Zn3CdO2S2 in C2
functional: OFR2
average volume per atom: 16.2 Å³/atom

RuPtCuAl₃ in I4/mmm
functional: LDA
theoretical band gap: 0.00 eV

MgZrRu₄ in F4̄3m, on the lattice of MgZrFe4
functional: r²SCAN
electronic density of states near the Fermi level (within about 0.2 eV): 0.893 states/eV per atom

YSc₂Ga₂N₅ in I4/mmm
functional: LAK
remark: doubtful: it includes the strain energy of another functional's geometry
heat of formation: -1.13 eV per atom